Computed values

1. Mo(110) surface with a 1/2 ML (2×1) oxygen overlayer in threefold sites, surface Mo atom (bonded to 2 O and 10 Mo, and to O of the adsorbate; 1.1 Å below the adsorbate-free surface's top heavy atom) beside intact adsorbed BuOH, coverage 0.89 per nm²: r2SCAN+rVV10 shortest Mo–O bond 2.04 angstrom, longest Mo–O bond 2.08 angstrom, shortest Mo-Mo bond distance 2.59 angstrom, largest bond length d(Mo–Mo) 3.17 angstrom, Mo–O(ads) bond length 2.47 angstrom